[one-shot HSE06 on r2SCAN+rVV10 orbitals and geometries] isolated slab with 8 metal-atom layers built from bulk P42/nmc ZrO₂ in the (100) orientation, Miller indices refer to a 3.6 × 3.6 × 5.2 Å cell, 1 O per 37 Å² cell on each surface replaced by 2 F each (remark: this method missed its lab check; it may have no barrier to the lower form; only metastable; the k-mesh can miss a band edge): ionisation energy I from bulk Ev (mean of top and bottom faces) = 9.00 eV
[one-shot HSE06 on r2SCAN+rVV10 orbitals and geometries] slab model of the monoclinic Hf₀.₅Zr₀.₅O₂ (111) surface (P21/c, free-standing, 3 cation layers), Hf and Zr on alternating planes, each surface covered with 4 H₂O per 49 Å² cell (remark: not checked against measurements; sensitive to the arrangement of H; the k-mesh can miss a band edge): ionization energy of the surface with the higher vacuum level = 7.18 eV, E_vac − E_VBM at the surface with the lower E_vac = 7.07 eV, electron affinity referenced to the higher of the slab's two vacuum levels = 1.37 eV, EA (lower-vacuum-level face) = 1.26 eV, calculated energy gap (counting any surface states) = 5.8 eV
[r2SCAN+rVV10] free-standing α-Ga₂O₃ in the corundum structure (R3̄c, (112̄0) slab, thickness = 4 cation layers), 5.0 x 5.0 x 13.4 Å reference cell for hkl, uncovered surfaces (remark: not checked against measurements; it may have no barrier to the lower form; only metastable; the k-mesh can miss a band edge): ionization energy of the surface with the higher vacuum level = 7.44 eV, E_vac − E_VBM at the surface with the lower E_vac = 7.15 eV, electron affinity referenced to the higher of the slab's two vacuum levels = 5.31 eV, EA (lower-vacuum-level face) = 5.02 eV, calculated energy gap (counting any surface states) = 2.1 eV
[one-shot HSE06 on r2SCAN+rVV10 orbitals and geometries] vacuum-separated HfO₂ (110) slab containing 4 cation planes and constructed from the nonpolar orthorhombic structure (space group Pbcn), indexed in a 4.9 × 5.7 × 5.2 Å basis, double-sided H₂O adsorption, 2 per side per 39 Å² cell (remark: not checked against measurements; sensitive to the arrangement of H; the k-mesh can miss a band edge): VBM depth below the mean vacuum level of the two faces = 8.21 eV, electron affinity averaged over both surfaces = 1.44 eV, calculated energy gap (counting any surface states) = 6.8 eV
[r2SCAN+rVV10] freestanding GaN thin film with (0001) orientation and 3 cation layers derived from the wurtzite structure (P63mc), (2×2) cell, OH⁻(ads) on the (+) face, H⁺(ads) on the (−) face, 3 of each per 35 Å² (remark: not checked against measurements; sensitive to the arrangement of H; the k-mesh can miss a band edge): IE (positive polar face) = 6.87 eV, ionization potential (IP) of the negative polar face = 4.45 eV, χ (P⁺ surface) = 4.43 eV, EA (negative polar face) = 2.01 eV, calculated energy gap (counting any surface states) = 2.4 eV
[one-shot HSE06 on r2SCAN+rVV10 orbitals and geometries] free-standing α-Al₂O₃ in the corundum structure (R3̄c, (011̄2) slab, thickness = 6 cation layers), 4.8 x 4.8 x 13.0 Å reference cell for hkl, uncovered surfaces (remark: this method missed its lab check; the k-mesh can miss a band edge): ionisation energy I from bulk Ev (mean of top and bottom faces) = 8.04 eV
[r2SCAN+rVV10] a free-standing (100) film of 8 cation layers cut from rock salt (Fm-3m) MgO, 2×2 cell, with 2 NH3 taken up on each face per 35 Å² cell (remark: not checked against measurements; sensitive to the arrangement of H; the k-mesh can miss a band edge): VBM depth below the mean vacuum level of the two faces = 3.58 eV, electron affinity averaged over both surfaces = 0.65 eV, calculated energy gap (counting any surface states) = 2.9 eV